dimerized Si(100)-(2×1) slab with one Si–NH₂ and one Si–H bond per dimer (all Si–NH₂ on the same side of the row), band of the scissor of NH2 bonded to Si (4 modes per cell), cell area 1.2 nm² | PBEsol (remark: not checked against measurements; rough, from few k-points) | infrared band strength per cell, summed over the two in-plane axes: 38 km/mol
amorphous SiO₂ with 4.1 OH/nm², band of the antisymmetric Si-Cl stretch of Cl bonded to Si (mixed with the skeletal bend at Si bonded to three Cl and O; the lower in wavenumber of 2 such; one mode per cell) at the reacting site after the step O-H* + SiCl4 → O-SiCl3* + HCl, cell area 1.5 nm² | PBEsol (remark: not checked against measurements; one small patch, and a learned potential made the glass; the product may have lower forms) | per-cell infrared absorption intensity for light polarized normal to the surface: 44 km/mol